Calculated properties

At the PBEsol ΔSCF on r²SCAN+rVV10 geometries level, a surface Ir atom (bonded to 9 Ir, and to Hf of the adsorbate; 0.1 Å above the adsorbate-free surface's top heavy atom) beside the adsorbed product of the step Hf(NMe2)4 → Hf(NMe2)3* + NMe2* on clean Ir(111) (θ = 0.98 nm⁻²) (remark: its lab check passed, but had no case like this; the product may have lower forms) shows a core-level Ir 4f7/2 binding energy (from the Fermi level, calibrated to one measured line) of 60.38 eV and a core-level Ir 4f7/2 binding-energy shift (relative to the substrate's own line) of -0.43 eV.